## FeC2N2SeS in Cm
HSE06 hybrid DFT results
remark: not the ground state
net magnetization: 0.57 μ_B/atom